Compound & Symmetry & System & Theory & Result & lab value \\
\hline
Y2Zn2NiPtGe4 & C222 & - & LDA (VWN) & N(E) within ~0.4 eV of EF 0.242 states/eV per atom & - \\
ZrSnS4 & P3m1 & 1 + 1 superlattice & vdW-DF-C09 & theoretical electronic band gap 0.67 eV & - \\
MgLu2HfO6 & R-3 & - & DFT-PBEsol & V/N 12.4 Å³ per atom & - \\
AlCu & P6/mmm & +1.2% uniaxial strain along [1-100] & DFT-r2SCAN & lattice parameter along the a axis 5.029 angstrom; density ρ 5.027 g/cm^3; average nearest-neighbor distance ⟨dNN⟩ 2.493 angstrom; minimum distance from Al to its nearest neighbors 2.478 angstrom; distance from Al to its farthest first-shell neighbor 2.523 angstrom; average strain perpendicular to the loading direction -0.376 % & unstrained AlCu (η, C2/m): density 5.31 g/cm³ \\